When BaCuF₆ (R3̄m) is calculated with MS-PBEl (remark: doubtful: it includes the strain energy of another functional's geometry), the formation energy per atom is -2.1 eV per atom.